We ran r2SCAN on Sc8Ta (I4/mmm) and found that its formation energy is 0.1 eV/atom.

When Zn3CdSi4As8 (C2, no. 5) is calculated with HSE06, the density is 4.772 g/cm³, the mean distance to the nearest neighbour is 2.394 Å, the lattice constant a is 8.051 Å, the lattice constant b is 10.95 Å, the lattice constant c is 8.054 Å and the β of the conventional cell is 90.02 °.